Simulation summary

Within PBEsol ΔSCF on r2SCAN geometries, the Be-In pair (Be_i–In_Ga) in alpha-gallium nitride (charge +2, atom: N with 1 Be at 1.63 Å, 3 Ga at 2.02 to 2.03 Å and 1 In at 2.21 Å, 1.6 Å from the defect) (remark: such values missed their lab check) is found to have a core-level N 1s binding-energy shift (relative to the perfect crystal) of 1.20 eV.
Within HSE06 ΔSCF on r2SCAN+rVV10 geometries, an N atom (bonded to 2 C and Hf, and to Zr of the surface; one of 2 alike) of intact adsorbed Hf(NEtMe)4 on hydroxylated monoclinic ZrO2(-111) surface (4.5 bridging OH/nm²) (0.75 nm⁻² coverage) (remark: not checked against measurements; at best metastable, as a reacted form is lower; a bond of the surface opens) is found to have a core-level N 1s binding-energy shift (relative to N bonded to 2 C and Hf in gaseous Hf(NEtMe)4) of -0.60 eV.
An N atom (in C9H17N2Zr; bonded to 2 C and Zr, and to Hf of the surface) of the adsorbed product of the step O-H* + ZrCp(NMe2)3 → O-Zr(C5H5)(NMe2)2* + HNMe2 on a-HfO2 (6.7 OH/nm²) (0.84 nm⁻² coverage) was studied in PBEsol ΔSCF on r2SCAN+rVV10 geometries (remark: not checked against measurements; one small patch, and a learned potential made the glass; the product may have lower forms), where its core-level N 1s binding-energy shift (relative to N bonded to 2 C and Zr in gaseous ZrCp(NMe2)3, a mean over 3 such atoms) equals -0.56 eV.